adlayer of dmbd on Ru(10-11), 0.93 nm² cell, dmbd: 2,3-dimethylbutadiene; rev-vdW-DF2 (remark: a forced packing, past saturation); work function at an adsorbate density of 4.3 nm⁻² 3.13 eV; adsorbate Bader charge, averaged over the adlayer, at 4.3 adsorbates/nm² -0.48 e
elementary step PF2O* + * → PF2* + O* on Ir(111); harmonic transition-state theory on rev-vdW-DF2 (remark: this method missed its lab check on barriers); log10 k_fwd (s⁻¹) at 200 °C -5.8; log10 k_fwd (s⁻¹) at 300 °C -2.5; log10 k_fwd (s⁻¹) at 400 °C -0.2; base-10 logarithm of the per-site reverse rate constant in s⁻¹ at 300 °C and unit coverages 1.2
missing O atom near the interface of a Si2N2O film on Si(001), 2.3 Å from interface 2 in a-Si2N2O, coordinated by 2 Si; HSE06 hybrid DFT (remark: one site in one model; one charge is only metastable; includes a wider rearrangement of the stack; this method missed its lab check; includes rebonding); mass-weighted atomic displacement on charge capture or emission, ΔQ (+2/0) 16.8 amu^½ Å
ZrO2 + 3.12 at.% Ba (cation basis), orthorhombic Pbca, antipolar, with 1.56% of O sites empty to balance the dopant charge, lattice-matched to the polar phase's (111) plane under +3% biaxial strain, own minimum-energy orientation, cation disorder from a single Zr31BaO63 SQS; r2SCAN meta-GGA (remark: not checked against measurements); computed band gap Eg (counting any defect levels) 4.1 eV